DFT results

With transition-state theory on rev-vdW-DF2//r2SCAN+rVV10, we obtain for H2 adsorbed on a full inhibitor layer of acetic acid (bound by AcOH + NH2* → C2H3O2* + NH3; 4.3 per nm²) on amorphous Si₃N₄ with 4.3 NH₂ and 4.3 NH per 100 Å² of surface (1.16 nm² of surface per supercell) (remark: r2SCAN+rVV10 missed its lab check on layers' densities and losses; one patch of a glass that a learned potential made; the slab has a lower form) an Arrhenius E_des for intact molecular desorption at 250 °C of 0.00 eV, a log10 of the rate coefficient for molecular desorption in s⁻¹ at 150 °C of 12.6, a log10 of the rate coefficient for molecular desorption in s⁻¹ at 250 °C of 12.6, a log10 of the rate coefficient for molecular desorption in s⁻¹ at 350 °C of 12.6 and a log10 of the rate coefficient for molecular desorption in s⁻¹ at 450 °C of 12.6.
Calculations on methoxo(methyl)bis(methylcyclopentadienyl)hafnium adsorbed on a full inhibitor layer of acetylacetone (enol) (bound by Hacac → C5H7O2* + ½ H2; 2.7 per nm²) on bare W(110) (1.48 nm² cell) with transition-state theory on optB88-vdW//r2SCAN+rVV10 (remark: not checked against measurements; with estimated vibrations) yield an Arrhenius E_des for intact molecular desorption at 250 °C of 0.87 eV, a log10 of the rate coefficient for molecular desorption in s⁻¹ at 150 °C of 8.4, a log10 of the rate coefficient for molecular desorption in s⁻¹ at 250 °C of 10.4 and a log10 of the rate coefficient for molecular desorption in s⁻¹ at 350 °C of 11.7.